Computed values

K₄Cu₃O₂(BO₃) [P2₁/m, No. 11] | r²SCAN+U | modulus of rigidity 13 GPa | modulus of elasticity in tension 34 GPa
LaPd [Pm3̄m, No. 221] | DFT-r2SCAN | modulus of rigidity 15 GPa | modulus of elasticity in tension 43 GPa
frankdicksonite (BaF₂) | DFT-r2SCAN | modulus of rigidity 26 GPa | modulus of elasticity in tension 67 GPa [experiment: shear modulus = 25.1 GPa (fluorite), Young's modulus = 65.3 GPa (single crystal, in the (111) plane, from single-crystal elastic compliances)]
Ni₄O₅ [I4/m, No. 87] | DFT-r2SCAN | modulus of rigidity 78 GPa | modulus of elasticity in tension 200 GPa